Q: What does r2SCAN with HSE06 band edges give for CoSi on AlAs (001) (remark: this method failed a lab check: a barrier's change between two contacts on one III–V crystal; this method failed a lab check: a barrier's change between two nitrides or other such compounds on Si or Ge)?
A: The electron barrier is 0.965 eV and the hole barrier is 1.03 eV.

Q: What does r2SCAN+rVV10 with HSE06 band edges give for rhombohedral MgCN2 (01-12) covered by orthorhombic BaPd (010) (remark: this method failed a lab check: a barrier's change between two metals on one substrate)?
A: The electron barrier is 1.20 eV and the hole barrier is 3.83 eV.

Q: What does r2SCAN+rVV10 with HSE06 band edges give for NiAl (110) on top of Sr-terminated SrHfO3 (101) (orthorhombic perovskite type)?
A: The electron barrier is 1.70 eV.

Task: estimate the r2SCAN+rVV10 with HSE06 band edges result for hexagonal Li3As (0001) covered by hexagonal Zr (0001) (remark: this method failed a lab check: a barrier's change between two metals on one substrate).
Answer: electron barrier -0.345 eV and hole barrier 1.43 eV

Task: estimate the r2SCAN+rVV10 with HSE06 band edges result for trigonal CaCd2P2 (0001) covered by 3C-Ag (111) (remark: this method failed a lab check: a barrier's change between two metals on one substrate).
Answer: electron barrier 1.08 eV and hole barrier 0.538 eV

Task: estimate the r2SCAN+rVV10 with HSE06 band edges result for Fm-3m Au(100) on I-42m Ag2BaGeS4(001) (remark: this method failed a lab check: a barrier's change between two metals on one substrate).
Answer: electron barrier 0.558 eV and hole barrier 1.07 eV

Q: What does r2SCAN+rVV10 with HSE06 band edges give for cubic RuSi (110) covered by fcc Cu (111) (remark: this method failed a lab check: a barrier's change between two metals on one substrate)?
A: The electron barrier is 0.451 eV and the hole barrier is 0.246 eV.

Q: What does r2SCAN+rVV10 with HSE06 band edges give for P-3m1 Co2AlSi2(11-20) on I-42d ZnGeP2(110) (remark: this method failed a lab check: a barrier's change between two metals on one substrate)?
A: The electron barrier is 1.05 eV and the hole barrier is 0.817 eV.

Q: What does r2SCAN+rVV10 with HSE06 band edges give for orthorhombic AlGaN2 (010) [wurtzite (10-10)] covered by hexagonal Tm (0001) (remark: this method failed a lab check: a barrier's change between two metals on one substrate; 4f levels left out)?
A: The electron barrier is 1.29 eV and the hole barrier is 3.10 eV.

Q: What does r2SCAN+rVV10 with HSE06 band edges give for trigonal HfS2 (0001) covered by marcasite-type NiSb2 (010) (remark: this method failed a lab check: a barrier's change between two metals on one substrate)?
A: The electron barrier is 0.269 eV and the hole barrier is 1.58 eV.

Task: estimate the r2SCAN+rVV10 with HSE06 band edges result for Pb (111) on top of GeO2 (0001) (quartz structure).
Answer: electron barrier 0.218 eV

Q: What does r2SCAN+rVV10 with HSE06 band edges give for Ru (0001) on top of KCl (110) (rock salt type)?
A: The electron barrier is 2.56 eV.

Task: estimate the r2SCAN+rVV10 with HSE06 band edges result for monolayer BiOBr on PtTe2 (remark: this method failed a lab check: a barrier's change between two contacts, against spectra).
Answer: electron barrier -0.218 eV and hole barrier 3.33 eV

Task: estimate the r2SCAN+rVV10 with HSE06 band edges result for P42/mnm IrO2(100) on P-4m2 AlInP2(112) [zincblende (110)] (remark: this method failed a lab check: a barrier's change between two metals on one substrate).
Answer: electron barrier 1.70 eV and hole barrier 0.484 eV

Task: estimate the r2SCAN+rVV10 with HSE06 band edges result for P63/mmc NiSb(10-11) on P4/nmm AgLaOS(001), fit 3 (remark: this method failed a lab check: a barrier's change between two metals on one substrate).
Answer: electron barrier 1.61 eV and hole barrier 0.788 eV

Q: What does r2SCAN+rVV10 with HSE06 band edges give for rhombohedral ZnTiO3 (10-14) covered by face-centered cubic Pt (111) (remark: this method failed a lab check: a barrier's change between two metals on one substrate)?
A: The electron barrier is 1.85 eV and the hole barrier is 2.91 eV.